First-principles data

Task: estimate the r²SCAN result for cubic AgRuMo6 in No. 200.
Answer: E_form 0.26 eV atom⁻¹

Task: estimate the LDA result for orthorhombic In3NPAs in No. 44 (remark: doubtful: it includes the strain energy of another functional's geometry).
Answer: E_form -0.10 eV atom⁻¹